DFT results

## Zn0.41Sn0.32Ga0.27O1.46 glass
r2SCAN with HSE06's shift results
remark: a learned potential made the glass
refractive index at 633 nm: 2.011

## Zn0.7Ga0.3O1.15 glass
r2SCAN with HSE06's shift results
remark: a learned potential made the glass
refractive index at 633 nm: 1.987

## SiNH glass (atomic ratio Si:N:H = 49:11:40, ρ = 1.806 g/cm³)
r2SCAN with HSE06's shift results
remark: a learned potential made the glass; this method failed a lab check: refractive index
refractive index at 633 nm: 2.674

## La0.5Si0.5O1.75 glass
r2SCAN with HSE06's shift results
remark: a learned potential made the glass
refractive index at 633 nm: 1.819

## indium gallium tin oxide glass (Ga/(In+Ga+Sn) = 0.38, Sn/(In+Ga+Sn) = 0.12)
r2SCAN with HSE06's shift results
remark: a learned potential made the glass
refractive index at 633 nm: 2.046

## Ga0.44Zn0.35Ge0.21O1.43 glass
r2SCAN with HSE06's shift results
remark: a learned potential made the glass
refractive index at 633 nm: 1.893

## Zn0.48Ga0.38Sn0.14O1.33 glass
r2SCAN with HSE06's shift results
remark: a learned potential made the glass
refractive index at 633 nm: 1.982

## 32.5Ga2O3–38.4SiO2–29.1SnO2 glass (mol%)
r2SCAN with HSE06's shift results
remark: a learned potential made the glass
refractive index at 633 nm: 1.796

## gallium indium tin oxide glass (In/(Ga+In+Sn) = 0.29, Sn/(Ga+In+Sn) = 0.24)
r2SCAN with HSE06's shift results
remark: a learned potential made the glass
refractive index at 633 nm: 2.013

## amorphous Si53B28Na14Ti5 oxide
r2SCAN with HSE06's shift results
remark: a learned potential made the glass
refractive index at 633 nm: 1.493

## tin zinc indium oxide glass (Zn/(Sn+Zn+In) = 0.37, In/(Sn+Zn+In) = 0.26)
r2SCAN with HSE06's shift results
remark: a learned potential made the glass
refractive index at 633 nm: 2.085

## zinc tin oxide glass (Sn/(Zn+Sn) = 0.32)
r2SCAN with HSE06's shift results
remark: a learned potential made the glass
refractive index at 633 nm: 2.100